Computed values

compound & space group & theory & volume in a learned potential, at its own relaxed structure [Å³ per atom] & formation energy in a learned potential, at its own relaxed structures [eV per atom] & energy above rivals in a learned potential, at its own relaxed structures [meV per atom] \\
\hline
Sm5Ba2Sb9 & C2/m, No. 12 & the learned potential PET-OMat, at its own relaxed structure and not DFT's & 33.74 & -0.909 & 91 \\
NbFe2LiO6 & Fdd2, No. 43 & the learned potential PET-OMATPES, at its own relaxed structure and not DFT's & 10.12 & -2.077 & 19 \\
Be2Co & P6_3/mmc, No. 194 & the learned potential PET-OMATPES, at its own relaxed structure and not DFT's & 8.26 & -0.221 & 25 \\
Ni2Na3O5 & C2/m, No. 12 & the learned potential PET-OMATPES, at its own relaxed structure and not DFT's & 9.98 & -1.356 & 40 \\
NiSrC2N2 & C2/m, No. 12 & the learned potential PET-OMATPES, at its own relaxed structure and not DFT's & 18.42 & -0.279 & 367 \\
Cs3CaAu5 & I4/mcm & the learned potential PET-MAD, at its own relaxed structure and not DFT's & 38.46 & -0.244 & 239 \\
Ti2Fe2BaO8 & C2/m, No. 12 & the learned potential PET-OMATPES, at its own relaxed structure and not DFT's & 11.22 & -2.659 & 36 \\
W3Ni3Si2C & P-62m & the learned potential PET-OMATPES, at its own relaxed structure and not DFT's & 11.81 & -0.037 & 306 \\
Lu6Mg8Ni9Zn6 & Fm-3m & the learned potential PET-OMATPES, at its own relaxed structure and not DFT's & 16.34 & -0.287 & 65 \\
CrSiO4 & P2_1/c, No. 14 & the learned potential PET-OMATPES, at its own relaxed structure and not DFT's & 8.56 & -2.509 & 105 \\
BeNiTi4 & P4/mmm, No. 123 & the learned potential PET-OMATPES, at its own relaxed structure and not DFT's & 14.44 & -0.195 & 19 \\
Th2BiCsS6 & C2/m, No. 12 & the learned potential PET-MAD, at its own relaxed structure and not DFT's & 36.61 & -1.700 & 69 \\